GW (G₀W₀@PBE) predicts that ordered In$_{0.5}$Ga$_{1.5}$O$_3$ (R3) ((0001) in-plane biaxial strain of -2.4%) has a computed bandgap of 4.07 eV. Experiment gives In0.5Ga1.5O3 (alloy) a band gap of 4.55 eV (PLD film). PW91 predicts that CMo$_2$NTi$_2$ (I$\bar{4}$m2) has a computed bandgap of 0.00 eV. HSE06 predicts that ordered CdS$_{0.25}$Se$_{0.5}$Te$_{0.25}$ (Pmm2) (uniaxially strained by -1% along [010]) has a computed bandgap of 1.11 eV. LDA gives ordered Sn$_{0.5}$Ge$_{2.5}$C (P3m1) a computed bandgap of 0.00 eV.